- Dy$_{3}$PbB in Pm-3m: DFT (PBEsol) elastic shear modulus 50 GPa, modulus of elasticity 120 GPa
- K$_{2}$SnCl$_{2}$F$_{2}$ in Pnma: r2SCAN+rVV10 elastic shear modulus 10 GPa, modulus of elasticity 27 GPa
- V$_{2}$WO$_{8}$ in Pmmn: r2SCAN+U elastic shear modulus 53 GPa, modulus of elasticity 135 GPa
- CuVO$_{2}$ in C2/m: r2SCAN+U elastic shear modulus 51 GPa, modulus of elasticity 138 GPa
- Pa$_{2}$ReC$_{2}$ in I4/mmm: r2SCAN meta-GGA elastic shear modulus 49 GPa, modulus of elasticity 136 GPa
- Fe$_{2}$CoRu in Fm-3m: r2SCAN meta-GGA elastic shear modulus 115 GPa, modulus of elasticity 294 GPa
- GeWO$_{5}$ in I-4: r2SCAN meta-GGA elastic shear modulus 92 GPa, modulus of elasticity 235 GPa
- rock-salt SnSe in Fm-3m: r2SCAN+rVV10 elastic shear modulus 33 GPa, modulus of elasticity 83 GPa [measured: SnSe (α, Pnma): shear modulus = 16 GPa, Young's modulus = 39 GPa]
- Y3Ta3NiOsIr4Sb6 in Pmm2: r2SCAN meta-GGA elastic shear modulus 69 GPa, modulus of elasticity 179 GPa
- Ga2Te3 in Cc: r2SCAN+rVV10 elastic shear modulus 20 GPa, modulus of elasticity 49 GPa
- GaGe$_{2}$Si$_{4}$As in R3m: r2SCAN meta-GGA elastic shear modulus 60 GPa, modulus of elasticity 145 GPa
- LuAgMg$_{2}$S$_{4}$ in Cmmm: r2SCAN+rVV10 elastic shear modulus 38 GPa, modulus of elasticity 99 GPa
- HfGeTe in P4/nmm: r2SCAN+rVV10 elastic shear modulus 42 GPa, modulus of elasticity 98 GPa
- Mg$_{3}$VS$_{4}$ in Pm-3m: r2SCAN meta-GGA elastic shear modulus 59 GPa, modulus of elasticity 142 GPa
- La$_{3}$AlPo$_{6}$ in Cmc2$_{1}$: r2SCAN meta-GGA elastic shear modulus 15 GPa, modulus of elasticity 39 GPa
- ZnMoO4 in C2/m: r2SCAN meta-GGA elastic shear modulus 35 GPa, modulus of elasticity 97 GPa
- AlVO$_{4}$ in P-1: r2SCAN+rVV10 elastic shear modulus 60 GPa, modulus of elasticity 154 GPa
- Li$_{2}$La$_{2}$Pr$_{4}$Ga in I4/mmm: r2SCAN meta-GGA elastic shear modulus 15 GPa, modulus of elasticity 38 GPa
- Cs$_{2}$CoTeO$_{6}$ in P-3m1: r2SCAN+U elastic shear modulus 17 GPa, modulus of elasticity 45 GPa
- Ca$_{3}$InO$_{4}$ in Pm-3m: DFT (PBEsol) elastic shear modulus 61 GPa, modulus of elasticity 157 GPa
- Sc$_{3}$Zr$_{4}$Tc$_{16}$Zn in P3m1: r2SCAN meta-GGA elastic shear modulus 44 GPa, modulus of elasticity 124 GPa
- CdZnMn2O4 in I-4: r2SCAN+U elastic shear modulus 25 GPa, modulus of elasticity 70 GPa
- BaCuF$_{4}$ in I4/mcm: r2SCAN+U elastic shear modulus 15 GPa, modulus of elasticity 43 GPa
- Cs$_{2}$In$_{2}$O$_{3}$ in Pnc2: r2SCAN+rVV10 elastic shear modulus 21.3 GPa, modulus of elasticity 56.1 GPa
- Be$_{2}$Si$_{2}$C$_{3}$ in I-4m2: r2SCAN meta-GGA elastic shear modulus 218 GPa, modulus of elasticity 493 GPa
- Mg5Te4Se in P3m1: r2SCAN+rVV10 elastic shear modulus 13 GPa, modulus of elasticity 36 GPa
- Li$_{2}$PdGa in F-43m: r2SCAN meta-GGA elastic shear modulus 30 GPa, modulus of elasticity 80 GPa
- W4Re3CN2 in P-6m2: r2SCAN meta-GGA elastic shear modulus 212 GPa, modulus of elasticity 539 GPa
- Li$_{3}$BO in R-3m: r2SCAN meta-GGA elastic shear modulus 40 GPa, modulus of elasticity 91 GPa
- Pb$_{4}$Bi$_{3}$Fe$_{2}$Cr$_{3}$O$_{16}$ in Cm: r2SCAN+U elastic shear modulus 28 GPa, modulus of elasticity 75 GPa
- Tl$_{3}$IO$_{6}$ in R3: r2SCAN meta-GGA elastic shear modulus 14 GPa, modulus of elasticity 37 GPa
- PbCl2-type CaF$_{2}$: r2SCAN meta-GGA elastic shear modulus 36 GPa, modulus of elasticity 95 GPa [measured: CaF2 (Fm-3m): shear modulus = 42.7 GPa (polycrystal, 298 K, Hill average computed from single-crystal elastic constants), Young's modulus = 110 GPa (295.5 K, Hill average of single-crystal constants)]